Calculated properties

compound & space group & case & method & remark & result \\
\hline
cubic RhRuSnZn & F$\bar{4}$3m, No. 216 & silver on the zinc site (Ag$_{\mathrm{Zn}}$), 1/8 substitution & vdW-DF-cx & - & density of states within about 0.4 eV of the Fermi level 0.441 states/eV per atom \\
triclinic IrLuO$_{12}$Sc$_{5}$ & P1, No. 1 & - & mBEEF & doubtful: it includes the strain energy of another functional's geometry & formation energy -3.17 eV per atom \\
trigonal AuPt$_{2}$Te$_{3}$ & P$\bar{3}$m1, No. 164 & - & DFT (r2SCAN) & - & lattice constant a 7.926 Å; lattice constant c 5.228 Å; density 11.32 g/cm³; mean distance to the nearest neighbour 2.661 Å; shortest distance between two atoms 2.608 Å \\
tetragonal MgPt$_{2}$SrTi & I$\bar{4}$m2, No. 119 & - & r²SCAN+SOC & - & density of states within about 0.2 eV of the Fermi level 0.740 states/eV per atom \\
Tl2PdClBr3 & Amm2 & (010) surface, 10.1 Å film & DFT (r2SCAN) & - & ionization energy 5.45 eV \\
Pt2Cu & P63/mmc & - & hybrid DFT (HSE06) & - & theoretical band gap 0.00 eV \\
Ba2AgZn4Al3 & P-4m2 & - & DFT (LDA) & - & density of states within about 0.4 eV of the Fermi level 0.538 states/eV per atom \\
ZrTaV4 & F-43m & neutral V vacancy, 24-atom cell, from the pure elements & r²SCAN-L & doubtful: it includes the strain energy of another functional's geometry & formation energy 2.16 eV \\
Ag6ZnSn2 & Immm & (110) surface, 8.5 Å film & hybrid DFT (HSE06) & - & work function 4.20 eV \\
Na5PuO6 & C2/m & - & DFT (r2SCAN) & - & largest spin moment on one atom 1.183 μB \\
rhombohedral As$_{3}$La$_{8}$PSe$_{4}$ & R$\bar{3}$m, No. 166 & sulfur on the selenium site (S$_{\mathrm{Se}}$) (site 1 of 2), 1/8 substitution & DFT (r2SCAN) & - & lattice constant a 8.651 Å; lattice constant c 21.30 Å; mean distance from the doped site to its 6 nearest neighbours 3.088 Å; change in volume per atom -0.584 % \\
orthorhombic Mo$_{3}$Nb$_{12}$Ta & Amm2, No. 38 & - & PET-OMAD-S (machine-learned potential) & - & shear modulus (Hill average) 33.24 GPa; Young's modulus (Hill average) 93.50 GPa; highest zone-centre vibration of the computed cell 233.4 cm⁻¹; energy of mixing from Nb3Mo and Nb3Ta in the I4/mmm structure -2.019 meV/atom; Poisson's ratio (Hill average) 0.406; longitudinal speed of sound in a polycrystal 4.678 km/s \\
monoclinic Ga$_{3}$PdSn(010) surface & P2$_{1}$/m, No. 11 & film 7.8 angstroms in thickness & DFT (r2SCAN) & - & mean distance to the nearest neighbour 2.545 Å; distance between the film's outermost nuclei 6.198 Å; shortest distance between two atoms 2.402 Å \\
hexagonal CrRu$_{3}$ & P6$_{3}$/mmc, No. 194 & - & DFT (LDA) & - & density of states within about 0.4 eV of the Fermi level 1.042 states/eV per atom \\
trigonal N$_{6}$NbTi$_{3}$Zr$_{2}$ & P3m1, No. 156 & bismuth on the zirconium site (Bi$_{\mathrm{Zr}}$) (site 1 of 2), 1/8 substitution & DFT (LDA) & doubtful: it includes the strain energy of another functional's geometry & substitution energy 8.26 eV \\
rhombohedral Ag$_{2}$Br$_{6}$Cr & R$\bar{3}$, No. 148 & nanosheet, 1 monolayer & r²SCAN+rVV10+SOC & - & largest spin moment on one atom 3.038 μB; largest orbital moment on one atom, in size 0.013 μB \\
rhombohedral AlGa$_{4}$In$_{3}$N$_{8}$ & R3m, No. 160 & germanium on the indium site (Ge$_{\mathrm{In}}$) (site 2 of 3), 1/9 substitution & DFT (r2SCAN) & - & substitution energy -0.17 eV \\
triclinic LiNa$_{3}$O$_{5}$W(110) surface & P$\bar{1}$, No. 2 & film 8.7 angstroms in thickness & DFT (PBEsol) & - & ionization energy 4.99 eV \\
monoclinic N$_{8}$Si$_{3}$Sn$_{3}$ & Pm, No. 6 & - & PBEsol+D3(BJ) & - & energy of mixing from Si3N4 and Sn3N4 in the P63/m structure 115.8 meV/atom \\
Mg4Au2Zn & R-3m & neutral Au-on-Mg antisite (11-fold site), 28-atom cell, from the pure elements & DFT (r2SCAN) & - & formation energy 0.22 eV \\
tetragonal MgMoTi$_{2}$ & P4/mmm, No. 123 & - & r²SCAN+rVV10 & - & theoretical band gap 0.00 eV \\
tetragonal CsNaTe(100) surface & P4/nmm, No. 129 & film 5.2 angstroms in thickness & hybrid DFT (HSE06) & - & ionization energy 3.37 eV \\
monoclinic Ga$_{2}$IrSc(001) surface & P2$_{1}$/m, No. 11 & film 9.6 angstroms in thickness & BEEF-vdW & - & density of states within about 0.2 eV of the Fermi level 0.499 states/eV per atom \\
monoclinic AsCo$_{3}$P$_{2}$Sc$_{6}$ & C2, No. 5 & - & DFT (r2SCAN) & - & mean distance from As to its 9 nearest neighbours 2.687 Å; mean distance from P to its 9 nearest neighbours 2.641 Å \\
monoclinic BaLiSe$_{3}$Y & P2$_{1}$/m, No. 11 & - & hybrid DFT (HSE06) & - & volume 27.7 Å³ per atom \\
rhombohedral CdMg$_{3}$S$_{6}$Zn$_{2}$ & R3m, No. 160 & neutral zinc vacancy (V$_{\mathrm{Zn}}$) (site 2 of 2), 48-atom cell, μ$_{i}$ = μ$_{i}$(pure element) & DFT (PBEsol) & doubtful & formation energy 4.20 eV \\
Sc4RuCo & I422 & (100) surface, 12.5 Å film & DFT (PBEsol) & - & work function 2.59 eV \\
BaSr2Mg & C2/m & Cd substituting for Mg, 1 in 8 & SevenNet-l3i5 (machine-learned potential) & - & substitution energy -0.60 eV \\
rock salt InN & - & niobium on the indium site (Nb$_{\mathrm{In}}$), 1/16 substitution & DFT (r2SCAN) & - & lattice constant a 4.674 Å; mean distance from the doped site to its 6 nearest neighbours 2.211 Å; change in volume per atom 1.199 % \\
orthorhombic Al$_{2}$Ni$_{3}$Ru$_{2}$Si$_{3}$ & Amm2, No. 38 & - & hybrid DFT (HSE06) & - & volume 11.7 Å³ per atom \\
alpha-AlBr$_{4}$Cu(101) surface & P$\bar{4}$2c, No. 112 & film 5.0 angstroms in thickness & hybrid DFT (HSE06) & - & electron affinity 2.69 eV \\
RaAgSF & P4/nmm & (100) surface, 6.4 Å film & DFT (r2SCAN) & - & electron affinity 1.91 eV \\